According to an independent-particle absorption spectrum (r2SCAN+U, shifted to HSE06's gap), zincblende cobalt(II) oxide (gap: HSE06, wavelength: 589, thickness: 500) has a calculated absorption onset relative to the band gap of 0.92 eV, a spread in the absorption edge across light polarizations of 0.63 eV, an α at λ = 589 nm of 0.00 per μm and a maximum theoretical power conversion efficiency (PCE) of a solar absorber layer 500 nm thick of 4.7 %. At the an independent-particle absorption spectrum (r2SCAN, shifted to HSE06's gap) level, rhombohedral GdOF (gadolinium oxyfluoride) (space group R-3m) (gap: HSE06, wavelength: 589, thickness: 500) shows a calculated absorption onset relative to the band gap of 0.01 eV, a refractive index n (λ = 589 nm) of 1.84 and a refractive-index anisotropy at 589 nm of 0.025. When GdOF (phase not stated) is measured, the refractive index is 1.8 (at 589 nm). At the an independent-particle absorption spectrum (r2SCAN, shifted to G0W0's gap) level, cubic RhNaO₂ (space group Fd-3m) (gap: G0W0, wavelength: 589, thickness: 500) shows a calculated absorption onset relative to the band gap of 0.12 eV, a spread in the absorption edge across light polarizations of 0.00 eV, an α at λ = 589 nm of 0.00 per μm, a maximum theoretical power conversion efficiency (PCE) of a solar absorber layer 500 nm thick of 3.1 %, a refractive index n (λ = 589 nm) of 2.48 and a refractive-index anisotropy at 589 nm of 0.000. According to an independent-particle absorption spectrum (r2SCAN+rVV10, shifted to HSE06's gap), orthorhombic AlCa₃Sb₃ (space group Cmce) (gap: HSE06, wavelength: 589, thickness: 500) has a calculated absorption onset relative to the band gap of 0.61 eV, a refractive index n (λ = 589 nm) of 3.94 and a refractive-index anisotropy at 589 nm of 0.232.